Computed values

DFT (r2SCAN) predicts that NaCa3OsO6 (R-3c, no. 167) has an electron mass (in the ab plane) of 6.5 m_e and an electron mass (along c) of 6.8 m_e.

r2SCAN+rVV10 gives Ba2EuCl7 (P21/c) an electron mass (along a) of 7.9 m_e, an electron mass (along b) of 11 m_e and an electron mass (normal to the ab plane) of 49 m_e.

r2SCAN+U predicts that Ba2YV2F11 (P32, no. 145) has an electron mass (in the ab plane) of 0.72 m_e and an electron mass (along c) of 0.75 m_e.

DFT (r2SCAN) predicts that BaCuTe2O7 (Ama2) has an electron mass (along a) of 1.2 m_e and an electron mass (along c) of 1.9 m_e.

r2SCAN+rVV10 predicts that C12H11BrO4S (P-1) has an electron mass (at 9° from [10−1]) of 2.6 m_e, an electron mass (at 15° from [101]) of 3.4 m_e and an electron mass (at 14° from b) of 6.7 m_e.

DFT (r2SCAN) gives BaSnRuO6 (P-31c, no. 163) an electron mass (in the ab plane) of 5.9 m_e and an electron mass (along c) of 26 m_e.

DFT (r2SCAN) predicts that Be3AlH9 (Cc, no. 9) has an electron mass (along b) of 0.38 m_e, an electron mass (normal to the ab plane) of 0.51 m_e and an electron mass (along a) of 1.2 m_e.

r2SCAN+U+rVV10 predicts that CuFeBr3Cl (P1) has an electron mass (at 18° from [1−10]) of 17 m_e and an electron mass (at 18° from [110]) of 25 m_e.

DFT (r2SCAN) predicts that RbWAsO6 (P312, no. 149) has an electron mass (in the ab plane) of 0.55 m_e and an electron mass (along c) of 23 m_e.

DFT (r2SCAN) gives TlSc(CO3)2 (C2/c) an electron mass (along b) of 0.98 m_e, an electron mass (at 4° from the normal to the bc plane) of 1.1 m_e and an electron mass (at 4° from c) of 9.2 m_e.

DFT (r2SCAN) predicts that LiLa2IrO6 (P21/c) has an electron mass (at 14° from c) of 3.1 m_e, an electron mass (at 14° from the normal to the bc plane) of 6.5 m_e and an electron mass (along b) of 17 m_e.

r2SCAN+U gives LaCo2PaO6 (R-3, no. 148) an electron mass (in the ab plane) of 5.7 m_e.

DFT (r2SCAN) gives Rb2Li4Gd4S9 (C2/m, no. 12) an electron mass (along b) of 0.41 m_e and an electron mass (along a) of 1.4 m_e.

r2SCAN+rVV10 predicts that CsEuTaS4 (P21/m, no. 11) has an electron mass (along b) of 0.77 m_e, an electron mass (at 4° from c) of 3.5 m_e and an electron mass (at 4° from the normal to the bc plane) of 5.8 m_e.

DFT (r2SCAN) predicts that Sr2Zn2As3 (C2/m, no. 12) has an electron mass (along b) of 0.19 m_e, an electron mass (at 2° from the normal to the ab plane) of 0.23 m_e and an electron mass (at 2° from a) of 0.98 m_e.

r2SCAN+rVV10 predicts that tetragonal CsAuCl3 perovskite (I4/mmm) has an electron mass (in the ab plane) of 0.15 m_e.